Computed values

Compound & Space group & System & Functional & G$_{VRH}$ [GPa] & Young's modulus (Voigt–Reuss–Hill average) [GPa] & Second-order elastic constant C$_{11}$ [GPa] & Second-order elastic constant C$_{12}$ [GPa] & Second-order elastic constant C$_{44}$ [GPa] \\
\hline
Pt3Fe & Pm-3m & on the lattice of Ni3Fe & EAM (force field) & 63.08 & 183.3 & 670.0 & 636.8 & 140.5 \\